{"formula": "bare TiN(100)", "case": "reaction [C4H9S]* + ZrCp(NMe2)3 → NMe2* + [C4H9S]Zr(C5H5)(NMe2)2 (ZrCp(NMe2)3 = (cyclopentadienyl)tris(dimethylamido)zirconium) at a full inhibitor layer of butanethiol (bound by BuSH → C4H9S* + ½ H2; 5.6 per nm²), less one molecule per cell,, 1.78 nm² cell, gas at 10 Pa", "xc": "transition-state theory on r²SCAN+rVV10", "remark": "not checked against measurements; from a constrained structure, not a true saddle; its electronic state is in doubt; the reference layer relaxed to a lower form; with estimated vibrations", "Arrhenius activation energy for reaction from the adsorbed state (250 °C) [eV]": 4.48, "log10(A / s⁻¹) for the reaction from the adsorbed state at 250 °C": 8.1, "base-10 logarithm of the unimolecular rate constant from the adsorbed state in s⁻¹ at 250 °C": -35.1}
{"formula": "bare W(110)", "case": "reaction [C8H20NSi]* + HfCl4 → Cl* + [C8H20NSi]HfCl3* at a full inhibitor layer of butyl(dimethylamino)dimethylsilane (bound by SiMe2(nBu)(NMe2) → SiC8H20N* + ½ H2; 2.0 per nm²), 1.48 nm² cell, gas at 10 Pa", "xc": "transition-state theory on r²SCAN+rVV10", "remark": "not checked against measurements; from a constrained structure, not a true saddle; with estimated vibrations", "log10(A / s⁻¹) for the reaction from the adsorbed state at 250 °C": 11.3}
{"formula": "a-HfO2 slab with 6.7 surface OH per nm²", "case": "reaction MoO2Cl2 → MoO2Cl* + Cl* at a full inhibitor layer of 3-hexyne (bound by hexyne + H* → C6H11*; 2.5 per nm²), less one molecule per cell,, 1.19 nm² supercell", "xc": "r²SCAN+rVV10", "remark": "not checked against measurements; in the adsorbed product the ligand only bridges to the surface; one patch of a glass that a learned potential made", "E(adsorbed products) − E(separated reactants) [eV]": -1.63}
{"formula": "bare Ru(0001)", "case": "reaction Cu(dmap)2 → C10H23CuN2O2* + H* (by C-H scission; Cu(dmap)2 = bis(1-dimethylamino-2-propoxo)copper), 1.57 nm² cell", "xc": "r²SCAN+rVV10", "remark": "other bonds change too", "d_TS(C–H) of the bond cleaved in the reaction [Å]": 1.47, "lower bound for the imaginary normal-mode frequency of the first-order saddle point [cm^-1]": 975, "zero-point energy correction to the transition-state energy relative to the separated reactants [eV]": -0.20}
{"formula": "a-SiO2 slab with 4.1 surface OH per nm²", "case": "reaction C2F3O2* + H2O → CF3COOH + OH* at a full inhibitor layer of CF3COOH (bound by CF3COOH + OH* → C2O2F3* + H2O; 3.4 per nm²), 1.45 nm² supercell", "xc": "r²SCAN+rVV10", "remark": "an unconfirmed saddle; one patch of a glass that a learned potential made; the slab has a lower form", "q_Bader of the reacting Si atom at the transition state [e]": 3.35, "q_Bader of the reacting H atom at the transition state [e]": 0.66}
{"formula": "Cl(0.5 ML, fourfold hollow)/Cu(100) in a c(2×2) structure", "case": "reaction Ru(tmm)(CO)3 → Ru(tmm)(CO)2* + CO* (and then CO leaves to the gas; Ru(tmm)(CO)3 = tricarbonyl(trimethylenemethane)ruthenium), 1.01 nm² supercell, gas pressure 10 Pa", "xc": "transition-state theory on rev-vdW-DF2//r²SCAN+rVV10", "remark": "this method missed its lab check on sticking probabilities; a higher saddle may lie on the way; an upper limit", "log10 of the site-normalised net rate (s⁻¹) at 150 °C, parallel reactions not considered": -20.0, "log10 of the site-normalised net rate (s⁻¹) at 250 °C, parallel reactions not considered": -16.1, "log10 of the site-normalised net rate (s⁻¹) at 350 °C, parallel reactions not considered": -13.5, "log10 of the site-normalised net rate (s⁻¹) at 450 °C, parallel reactions not considered": -11.6}